{"formula": "hydroxylated monoclinic HfO2(-111), with 2.3 terminal OH and 2.3 bridging OH per nm²", "case": "HfCl4 adsorbed on a full inhibitor layer of butanethiol (bound by BuSH + OH* → C4H9S* + H2O; 3.8 per nm²), less one molecule per cell,, 1.31 nm² cell", "xc": "optB88-vdW//r2SCAN+rVV10", "remark": "not checked against measurements", "molecular adsorption energy (negative if bound) [eV]": -1.85}
{"formula": "clean Ru(0001) surface", "case": "reaction CCTBA → Co2(CO)5(C6H10)* + CO* (CCTBA = dicobalt hexacarbonyl tert-butylacetylene) at a full inhibitor layer of (dimethylamino)trimethylsilane (bound by SiMe3(NMe2) → SiC5H14N* + ½ H2; 1.9 per nm²), 1.57 nm² cell", "xc": "rev-vdW-DF2//r2SCAN+rVV10", "remark": "not checked against measurements; the inhibitors move aside, over an unknown barrier", "ΔE_rxn (separated reactants → adsorbed products) [eV]": -3.42}
{"formula": "clean W(110) surface", "case": "reaction ZrCp(NMe2)3 → C11H22N3Zr* + H* (by C-H scission; ZrCp(NMe2)3 = (cyclopentadienyl)tris(dimethylamido)zirconium) at a full inhibitor layer of (dimethylamino)trimethylsilane (bound by SiMe3(NMe2) → SiC5H14N* + ½ H2; 2.0 per nm²), 1.48 nm² cell", "xc": "optB88-vdW//r2SCAN+rVV10", "remark": "not checked against measurements", "transition-state energy relative to the separated reactants [eV]": 0.71, "activation barrier from the adsorbed state [eV]": 1.70, "increase in TS energy caused by the inhibitor, relative to the uninhibited surface, each at its best site [eV]": 3.52}
{"formula": "clean TiN (100) facet", "case": "TiBr4 adsorbed on a full inhibitor layer of aniline (bound by aniline → C6H6N* + ½ H2; 4.5 per nm²), less one molecule per cell,, 1.78 nm² cell", "xc": "transition-state theory on rev-vdW-DF2//r2SCAN+rVV10", "remark": "not checked against measurements; with estimated vibrations", "log10 of the molecular desorption rate constant in s⁻¹ at 250 °C": 12.9}
{"formula": "amorphous SiO2 with 4.1×10¹⁴ OH/cm²", "case": "trimethylgallium adsorbed on a full inhibitor layer of (dimethylamino)trimethylsilane (bound by SiMe3(NMe2) + H* → SiC3H9* + C2H7N; 2.8 per nm²), 1.45 nm² cell", "xc": "optB88-vdW//r2SCAN+rVV10", "remark": "not checked against measurements; one patch of a glass that a learned potential made; the slab has a lower form", "molecular adsorption energy (negative if bound) [eV]": -0.69}
{"formula": "bare Cu(111)", "case": "reaction [C4H9S]* + Si(OH)(OtBu)3 → OH* + [C4H9S]Si(OtBu)3 (Si(OH)(OtBu)3 = tris(tert-butoxy)(hydroxy)silane) at a full inhibitor layer of butanethiol (bound by BuSH → C4H9S* + ½ H2; 6.1 per nm²), 1.48 nm² cell", "xc": "optB88-vdW//r2SCAN+rVV10", "remark": "not checked against measurements; a surface atom is drawn up, over an unknown barrier; an inhibitor lifts off the surface, over an unknown barrier; from a constrained structure, not a true saddle", "transition-state energy relative to the separated reactants [eV]": 3.59, "activation barrier from the adsorbed state [eV]": 4.41}